Computed values

Crystal, Case, Method, Remark, Isotropic hyperfine parameter a(⁶⁹Ga) [MHz], Axial hyperfine coupling constant b of ⁶⁹Ga (with A∥ = a + 2b) [MHz]
gallium nitride, "nearest-neighbor F_N–F_N pair, charge +1, spin 1/2, about C1 symmetry, nucleus: Ga with 3 N at 1.95 to 1.99 Å, with the most spin", r2SCAN on HSE06 geometries, this charge is never the stable one; the isotropic part lacks core polarization; in a test radical the isotropic part was over 25% off the all-electron value, 1110, 49.4